Computed values

With r2SCAN, we obtain for Y2MgNi2 (space group P4/mbm, tetragonal) a bandwidth of hyperbolic dispersion of 0.00 eV, a C* of 3, a L* of 81, an a* value of 3, a CIE b* of 0.00 and a minimum principal-axis plasma energy ħω_p,min of 3.50 eV. Calculations on half-Heusler MgNiBi (space group F-43m, cubic) with r²SCAN+rVV10 yield a bandwidth of hyperbolic dispersion of 0.00 eV, a C* of 30, a L* of 59, an a* value of 7, a CIE b* of -29 and a minimum principal-axis plasma energy ħω_p,min of 5.74 eV. With r2SCAN, we obtain for LiMgHgIn (space group F-43m, cubic) a bandwidth of hyperbolic dispersion of 0.00 eV, a C* of 4, a L* of 89, an a* value of -4, a CIE b* of -2 and a minimum principal-axis plasma energy ħω_p,min of 5.45 eV. Calculations on CaTlIn (space group P63mc) with r2SCAN yield a bandwidth of hyperbolic dispersion of 0.05 eV, a C* of 3, a L* of 87, an a* value of -1, a CIE b* of 3 and a minimum principal-axis plasma energy ħω_p,min of 1.66 eV. Calculations on Ca5Au3 (space group I4/mcm) with r2SCAN yield a bandwidth of hyperbolic dispersion of 0.00 eV, a C* of 3, a L* of 88, an a* value of -2, a CIE b* of 2 and a minimum principal-axis plasma energy ħω_p,min of 2.90 eV. Calculations on ScThS3 (space group Cmcm, orthorhombic) with r²SCAN+rVV10 yield a bandwidth of hyperbolic dispersion of 0.12 eV, a C* of 12, a L* of 47, an a* value of 1, a CIE b* of -12 and a minimum principal-axis plasma energy ħω_p,min of 1.50 eV. Calculations on WO2 (space group Pbcn) with r2SCAN yield a bandwidth of hyperbolic dispersion of 0.00 eV, a C* of 9, a L* of 57, an a* value of 6, a CIE b* of -6 and a total solar absorptance of a smooth, flat surface of 65 %. With r²SCAN+rVV10, we obtain for CaAu4Zn2 (space group I4/mmm, tetragonal) a bandwidth of hyperbolic dispersion of 0.00 eV, a C* of 4, a L* of 87, an a* value of 0.00, a CIE b* of 4 and a minimum principal-axis plasma energy ħω_p,min of 5.85 eV. With r2SCAN, we obtain for Heusler LiNi2Ge (space group Fm-3m) a bandwidth of hyperbolic dispersion of 0.00 eV, a C* of 9, a L* of 76, an a* value of -1, a CIE b* of 9 and a minimum principal-axis plasma energy ħω_p,min of 6.51 eV. Calculations on In3NbMo2S6 (space group P-62m, hexagonal) with r2SCAN yield a bandwidth of hyperbolic dispersion of 0.90 eV, a C* of 10, a L* of 68, an a* value of -2, a CIE b* of -9 and a minimum principal-axis plasma energy ħω_p,min of 1.62 eV. With r2SCAN, we obtain for ZrTiN2 (space group R-3m, rhombohedral) a bandwidth of hyperbolic dispersion of 0.00 eV, a C* of 32, a L* of 91, an a* value of -4, a CIE b* of 32 and a minimum principal-axis plasma energy ħω_p,min of 7.39 eV. Calculations on TiAl3C (space group P4/mmm) with r2SCAN yield a bandwidth of hyperbolic dispersion of 0.00 eV, a C* of 3, a L* of 90, an a* value of -2, a CIE b* of 3 and a minimum principal-axis plasma energy ħω_p,min of 5.57 eV.